| crystal | symmetry | system | theory | volume [Å³ per atom] |
|---|---|---|---|---|
| Mg₂ZrTiO₆ | #12 | - | SevenNet-0 (machine-learned potential) | 11.3 |
| MnFe2 | Cmcm | -1.2% biaxial strain in the (100) plane | PET-OMat-S (machine-learned potential) | 10.1 |
| Zr₃Ti₂NbN₆ | #12 | - | DFT-PBEsol | 10.8 |
| CdHgZn₂Te₄ | #156 | - | DFT (LDA) | 30.5 |
| VMoGe₄ | #12 | - | DFT-r2SCAN | 14.8 |
| BaCuAgGeS3Se | P1 | - | PET-OMat-S (machine-learned potential) | 24.8 |
| As₂Te₂Se | #71 | - | DFT-r2SCAN | 26.6 |
| InAl₄Sb₂P₃ | #8 | - | PBEsol+D3(BJ) | 23.9 |
| Y₂AsN | #123 | under 5 GPa pressure | vdW-DF3-opt2 | 18.8 |
| MgHg₃Te₄ | #38 | - | revPBE0 | 35.6 |
| SnGeO₄ | #109 | - | DFT-r2SCAN | 10.7 |
| Al₂BAs₃ | #44 | - | DFT-HSE06 | 19.5 |